Calculated properties

r2SCAN meta-GGA predicts that oxygen interstitial near the heterointerface of an amorphous ZrO₂ film on amorphous Al₂O₃ (amorphous Al₂O₃ side of interface 1, depth 1.5 Å, bound to 1 Al and 3 Zr in the +2 charge state, 3 Al and 1 Zr in the -2 state) (remark: one site in one model; one charge is only metastable; the glass itself may hold the carrier; includes a wider rearrangement of the stack; not converged with the cell's size; the same calculation in HSE06 missed its lab check) has a transition level above valence band of amorphous ZrO2 (-1/-2) of 0.08 eV.
r2SCAN on r2SCAN+rVV10 geometries gives an N atom (bonded to 2 C and Ta) of intact adsorbed Ta(NtBu)(NEt2)3 on bare α-Al2O3(0001) (coverage 0.73 per nm²) (remark: partly dissociated, with a bond stretched by over 18%) a Bader charge of N (ground state) of -1.19 e, a Bader charge of N (with the core hole, counting its charge) of -1.15 e and an adsorbate's gain of Bader electrons with the core hole (which overstates the charge transfer) of 0.15.
r2SCAN meta-GGA gives F on O's site in amorphous In-Ga-Zn oxide (In:Ga:Zn = 1:3:6) (charge +1, as a fluoride ion, with F bonded to Ga at 1.91 Å, Zn at 2.02 Å, Zn at 2.41 Å) (remark: a learned potential made the glass) a highest harmonic wavenumber of the defect's atoms, with the host held of 437 cm-1 and a Bader charge of that F of -0.80 e.
LAK on r2SCAN geometries gives an O atom (neighbours Ga at 1.86 Å (which has 4 O), Ga at 1.94 Å (4 O), Zn at 2.10 Å (4 O), Zn at 2.25 Å (5 O); 2.4 Å from the defect) at an O vacancy holding one H (charge +1; as H on metal; the missing O was bonded to 1 Ga and 2 Zn; nearest metals Zn at 2.0 Å, Ga at 2.1 Å, Zn at 2.3 Å, Ga at 2.9 Å and Ga at 3.2 Å) in amorphous gallium zinc oxide with an atomic Ga:Zn ratio of 1:1 (remark: such values missed their lab check; a learned potential made the glass; the sign means little, as η is near 1) a quadrupole coupling C_Q of ¹⁷O of 1.99 MHz and a field-gradient asymmetry η of 0.81.
DFT (PBEsol) gives the band of the O-H stretch of OH bonded to Ti (one mode per cell) on anatase (001) surface of TiO₂, hydroxylated with 4.7 terminal OH per nm² (in-plane cell area of 1.3 nm²) (remark: the real surface's full reconstruction is left out) a mean length of the stretching bonds of 0.973 Å.
LAK on r2SCAN geometries gives an H atom (of a hydroxyl; nearest O at 0.979 and 1.89 Å; its O has In at 2.19 Å (which has 6 O), In at 2.34 Å (6 O), In at 2.49 Å (6 O)) at interstitial H (charge +1; as a hydroxyl; nearest metals In at 2.5 Å, In at 2.7 Å, In at 2.7 Å, In at 2.8 Å and In at 2.9 Å) in amorphous indium gallium oxide with an atomic In:Ga ratio of 2:1 (remark: such values missed their lab check, which had only other elements; a learned potential made the glass) a quadrupole coupling C_Q of ²H of 0.250 MHz and a field-gradient asymmetry η of 0.06.
HSE06 on r2SCAN geometries predicts that GaP (F-43m) with Be on 6.25% of the Ga sites (1.5×10²¹ cm⁻³) (periodic array of neutral dopants, at the undoped r2SCAN lattice, no spin-orbit coupling) (remark: this method missed its lab check) has a theoretical change in the band gap (undoped host with as many holes in jellium) of 0.012 eV, an optical effective mass (undoped host with as many holes in jellium) of 0.475 m_e and a unscreened plasma energy (undoped host with as many holes in jellium) of 2.12 eV.
PBEsol on HSE06 geometries predicts that a Zn interstitial defect in diamond-cubic Ge (at the measured lattice, charge +1, spin 1/2, about Td symmetry, nucleus: Ge with 4 Ge at 2.44 to 2.45 Å, 4.71 Å from the atom with the most spin, mean of 12 alike) (remark: probably depends on the cell's size; the isotropic part lacks core polarization) has an isotropic ⁷³Ge hyperfine coupling a of -3.19 MHz and an axial ⁷³Ge hyperfine coupling b (A∥ = a + 2b) of -0.32 MHz.
HSE06+D3(BJ)//r2SCAN+rVV10 gives a cluster of 4 manganese atoms on hydroxylated monoclinic HfO₂(-111) with terminal and bridging OH densities of 2.3 and 2.3 per nm² (lowest total energy among the structures sampled, no cluster-surface reaction) (remark: the same calculation in r2SCAN+rVV10 missed its lab check; rests on an intact structure that is metastable against reacting with the surface) a binding energy per atom against isolated adatoms (positive if bound) of 0.58 eV, a binding energy per atom against free atoms (positive if bound) of 1.56 eV and an energy to split into adsorbed clusters of 2 and 2 atoms of 0.28 eV.
HSE06 on r2SCAN+rVV10 geometries gives gadolinium-doped tetragonal ZrO₂ (space group P42/nmc) with Gd on 12.5% of its cation sites and compensating vacancies on 3.12% of its O sites (epitaxial constraint: polar phase (001), biaxial strain +2%, orientation of lowest energy for this phase, 1 SQS, Zr₂₈Gd₄O₆₂) (remark: not checked against measurements; a more distorted form of the stress-free polar phase is lower; the tetragonal cell is distorted, and is tetragonal only on average; 4f levels left out) a highest filled level relative to the polar Pca21 film's (aligned at the anions) of -0.03 eV and a lowest empty level relative to the polar Pca21 film's (aligned at the anions) of 0.39 eV.
transition-state theory on r2SCAN+rVV10 predicts that a single Zn adatom on bare wurtzite ZnO(10-10) (remark: this method missed its lab check on barriers) has a rate per path of hopping in the easiest direction (25 °C) of 3.6e+06 s⁻¹, a rate per path of hopping in the easiest direction (100 °C) of 5.6e+07 s⁻¹, a rate per path of hopping in the easiest direction (250 °C) of 1.3e+09 s⁻¹ and a rate per path of hopping in the easiest direction (400 °C) of 7.3e+09 s⁻¹.
rev-vdW-DF2 predicts that outward diffusion of S at the Rh(100) surface (1.7 S atoms/nm², from its most stable site 2.15 to 4.3 Å deep to that on the surface) (remark: not checked against measurements; the saddle leads to a state with a displaced host atom) has an overall barrier (without zero-point energy) of 0.26 eV, a zero-point correction to the barrier of -0.03 eV and a rate prefactor (300 °C) of 1e+13 s⁻¹.